Task: estimate the DSH result for 1T-PtS2 (#164).
Answer: calculated lowest direct band-gap energy E_dir 1.556 eV

Task: estimate the DFT-LDA result for Fe2NiB (Pnma) (+4.5% shear strain between [001] and [100]).
Answer: D(E) averaged from about 0.4 eV below to about 0.4 eV above EF 0.787 states/eV per atom, spin polarization near the Fermi level -27.66 % and highest spin moment of any atom 2.080 μ_B